Task: estimate the PBEsol on r²SCAN geometries result for Cu diffusing by the vacancy mechanism in IrAl (space group No. 221) (occupying the Ir lattice site, associated with a missing Ir atom) (remark: not checked against measurements; may not be converged with the cell's size).
Answer: solute-vacancy binding energy (positive if they attract) -0.14 eV

Task: estimate the r2SCAN result for Si diffusing by the vacancy mechanism in Ni2Al3 (space group No. 164) (occupying the Ni lattice site, associated with a missing Ni atom) (remark: not checked against measurements).
Answer: solute-vacancy binding energy (positive if they attract) 0.20 eV

Task: estimate the RPBE on r²SCAN geometries result for Au diffusing by the vacancy mechanism in tungsten carbide (space group No. 187) (occupying the C lattice site, associated with a missing C atom) (remark: not checked against measurements; the host rearranges differently round the pair and the lone vacancy).
Answer: solute-vacancy binding energy (positive if they attract) 0.80 eV

Q: What does RPBE on r²SCAN geometries give for V migration by the vacancy mechanism in OsAl (space group Pm-3m) (starting from V on Os's site and a vacancy of Os, whose lowest pair has V moved to Al's site) (remark: not checked against measurements; the host rearranges differently round the pair and the lone vacancy)?
A: The solute-vacancy binding energy (positive if they attract) is 0.58 eV.

Q: What does PBEsol on r²SCAN geometries give for K diffusing by the vacancy mechanism in rhodium aluminide (space group No. 221) (occupying the Rh lattice site, associated with a missing Rh atom) (remark: not checked against measurements; may not be converged with the cell's size)?
A: The solute-vacancy binding energy (positive if they attract) is 0.20 eV.

Q: What does RPBE on r²SCAN geometries give for Zr diffusing by the vacancy mechanism in iridium monosilicide (space group No. 62) (replacing iridium, paired with an iridium vacancy, b the shortest and c the longest axis) (remark: not checked against measurements; may not be converged with the cell's size)?
A: The solute-vacancy binding energy (positive if they attract) is 0.34 eV.

Q: What does r2SCAN give for La diffusing by the vacancy mechanism in dinickel silicide (space group No. 62) (replacing nickel, paired with a nickel vacancy, b the shortest and c the longest axis) (remark: not checked against measurements; the host rearranges differently round the pair and the lone vacancy; in the lowest pair an atom of Si has filled the Ni vacancy and left its own site empty)?
A: The solute-vacancy binding energy (positive if they attract) is 1.81 eV.

Task: estimate the r2SCAN result for Ir diffusing by the vacancy mechanism in tantalum nitride (space group No. 187) (occupying the N lattice site, associated with a missing N atom) (remark: not checked against measurements).
Answer: solute-vacancy binding energy (positive if they attract) 1.41 eV

Q: What does r2SCAN give for Au diffusing by the vacancy mechanism in niobium disilicide (space group No. 180) (occupying the Si lattice site, associated with a missing Si atom) (remark: not checked against measurements)?
A: The solute-vacancy binding energy (positive if they attract) is 0.27 eV.

Q: What does PBEsol on r²SCAN geometries give for Au diffusing by the vacancy mechanism in rhodium silicide (space group No. 62) (replacing silicon, paired with a silicon vacancy, b the shortest and c the longest axis) (remark: not checked against measurements)?
A: The solute-vacancy binding energy (positive if they attract) is 0.49 eV.

Q: What does PBEsol on r²SCAN geometries give for Na diffusing by the vacancy mechanism in titanium silicon carbide (space group No. 194) (occupying the Si lattice site, associated with a missing Si atom) (remark: not checked against measurements)?
A: The solute-vacancy binding energy (positive if they attract) is -0.04 eV.

Q: What does RPBE on r²SCAN geometries give for Zn diffusing by the vacancy mechanism in zirconium carbide (space group No. 225) (occupying the Zr lattice site, associated with a missing Zr atom) (remark: not checked against measurements)?
A: The solute-vacancy binding energy (positive if they attract) is 3.05 eV.

Q: What does optB86b-vdW on r²SCAN geometries give for Co diffusing by the vacancy mechanism in trimolybdenum silicide (space group No. 223) (occupying the Mo lattice site, associated with a missing Mo atom) (remark: not checked against measurements)?
A: The solute-vacancy binding energy (positive if they attract) is 0.24 eV.

Q: What does PBEsol on r²SCAN geometries give for Bi diffusing by the vacancy mechanism in hafnium nitride (space group No. 225) (occupying the N lattice site, associated with a missing N atom) (remark: not checked against measurements)?
A: The solute-vacancy binding energy (positive if they attract) is 0.39 eV.

Task: estimate the r2SCAN result for Sc diffusing by the vacancy mechanism in iridium oxide (space group No. 136) (occupying the Ir lattice site, associated with a missing Ir atom) (remark: not checked against measurements).
Answer: solute-vacancy binding energy (positive if they attract) 0.02 eV

Task: estimate the optB86b-vdW on r²SCAN geometries result for Li migration by the vacancy mechanism in Nb2N (space group P-31m) (on Nb's site, paired with a vacancy of Nb) (remark: not checked against measurements).
Answer: solute-vacancy binding energy (positive if they attract) 0.31 eV

Task: estimate the PBEsol on r²SCAN geometries result for Co migration by the vacancy mechanism in Ru2Al3 (space group I4/mmm) (on Ru's site, paired with a vacancy of Ru) (remark: not checked against measurements).
Answer: solute-vacancy binding energy (positive if they attract) 0.11 eV